Calculated properties

compound	case	theory	remark	result
Ti–N bond scission by HCl(aq) in the Ti(OH)3-NH2 cluster model of an oxidized Ti nitride surface	pathway with the new ligand coordinating to the metal first, 3 additional explicit waters, preformed etchant complex at 1 mol/L	PBE0-D3(BJ)/SMD//B3LYP-D4	this method missed its lab check; the change with temperature is unreliable; the metal has fewer neighbors than in many solids, so may react far more easily than its film; the metal may hold too few waters; ωB97M-V's barriers on metals are below measured ones	base-10 logarithm of the per-bond Eyring rate in s⁻¹ at 80 °C and a pre-associated etchant concentration of 1 mol L⁻¹ 6.8
GaN(10-10), with one NH2 on each top Ga and one H on each top N	reaction N-H* + TiCl4 → N-TiCl3* + HCl (first ligand exchange), 0.99 nm² cell	transition-state theory on rev-vdW-DF2//r2SCAN+rVV10	r2SCAN+rVV10 missed its lab check on barriers; a higher saddle may lie on the way; the products lie above the transition state	base-10 log of the elementary-step rate constant, in s⁻¹, from the adsorbed initial state at 100 °C 0.8; base-10 log of the elementary-step rate constant, in s⁻¹, from the adsorbed initial state at 200 °C 3.2; base-10 log of the elementary-step rate constant, in s⁻¹, from the adsorbed initial state at 300 °C 4.8; base-10 log of the elementary-step rate constant, in s⁻¹, from the adsorbed initial state at 400 °C 5.9